With rVV10, we obtain for Ca2HFBrCl in I212121 an electron effective mass of 0.62 electron masses.

Calculations on BaPbCu4O4 in I-4m2, no. 119 with DFT-PBEsol yield an electron effective mass of 0.86 electron masses.

Calculations on CsSrSb in P4/nmm with DFT (r2SCAN) yield an electron effective mass of 0.25 electron masses.

Calculations on KS in P-62m with DFT (r2SCAN) yield an electron effective mass of 0.51 electron masses.

With mBEEF, we obtain for CsKCdPbO4 in P2/m, no. 10 an electron effective mass of 0.40 electron masses.

Calculations on HfP2O6ClF in P3m1, no. 156 with rev-vdW-DF2 (remark: doubtful) yield an electron effective mass of 1.02 electron masses.

Calculations on AcZnAsO in P4/nmm, no. 129 with DFT-PBEsol (remark: doubtful: the gap is so narrow that the bands may be inverted) yield an electron effective mass of 0.21 electron masses.

Calculations on NaAgBi2W4O16 in Cm, no. 8 with DFT-PBEsol (remark: doubtful) yield an electron effective mass of 1.43 electron masses.

With DFT (r2SCAN), we obtain for HfTi2SiO8 in Cmm2, no. 35 an electron effective mass of 1.43 electron masses.

With mTASK, we obtain for Zr2NbVO8F2 in Cm, no. 8 (remark: doubtful) an electron effective mass of 2.03 electron masses.

Calculations on Ta2RuNiSi2 in R3m with hybrid DFT (HSE06) yield an electron effective mass of 0.58 electron masses.

With LDA+U, we obtain for LiFeSn2O6 in R3, no. 146 an electron effective mass of 0.32 electron masses.

With DFT (LDA), we obtain for Ca4O3F2 in C2/m, no. 12 an electron effective mass of 0.52 electron masses.

With DFT (r2SCAN), we obtain for NaCl-type MgSe (remark: doubtful) an electron effective mass of 0.30 electron masses.

Calculations on CsBaIrH6 in F-43m, no. 216 with hybrid DFT (HSE06) yield an electron effective mass of 1.16 electron masses.

With DFT-PBEsol, we obtain for Zn4Sn3SiP8 in C2, no. 5 an electron effective mass of 0.31 electron masses.

Calculations on Cu2SnCl6 in R-3, no. 148 with MGGAC yield an electron effective mass of 0.65 electron masses.

With LMBJ, we obtain for NaCu3ZrTeSeS2 in Cm, no. 8 an electron effective mass of 1.24 electron masses.

With DFT-PBEsol, we obtain for Cu3InTiSe4 in P-43m, no. 215 an electron effective mass of 0.83 electron masses.

With hybrid DFT (HSE06), we obtain for Nb2SbO7F in Cmmm, no. 65 an electron effective mass of 0.34 electron masses.

With N12, we obtain for Zn2In2O5 in R3m, no. 160 an electron effective mass of 0.19 electron masses.

With r²SCAN+D3(BJ), we obtain for Bi2TeSe3Cl8 in P1, no. 1 (remark: doubtful) an electron effective mass of 3.34 electron masses.

With DFT (r2SCAN), we obtain for MgSeO4 in I-4, no. 82 an electron effective mass of 0.65 electron masses.

With HSEsol, we obtain for CsRbNaAs in P63mc an electron effective mass of 0.15 electron masses.

Calculations on P2S3 in Pmn2_1, no. 31 with rVV10 yield an electron effective mass of 1.27 electron masses.

With rVV10, we obtain for a sheet of HfSn2S2Se4 in C2/m (1 layer) (remark: doubtful: the gap is so narrow that the bands may be inverted) an electron effective mass of 0.49 electron masses.

Calculations on Cs2PdH4 in P4_2/mnm, no. 136 with mBEEF yield an electron effective mass of 1.13 electron masses.

Calculations on Sn4Ge4Se7S5 in P1 with DFT (r2SCAN) yield an electron effective mass of 0.99 electron masses.

Calculations on Li3NbO4 in Pmn21 with mBEEF yield an electron effective mass of 5.60 electron masses.

With TASK, we obtain for InAl2AsSb2 in Imm2 an electron effective mass of 0.19 electron masses.

Calculations on SnGeZrF8 in Cm, no. 8 with r²SCAN-L (remark: doubtful) yield an electron effective mass of 1.35 electron masses.

Calculations on CaMg2CdTe2Se2 in I4/mmm with hybrid DFT (HSE06) yield an electron effective mass of 0.23 electron masses.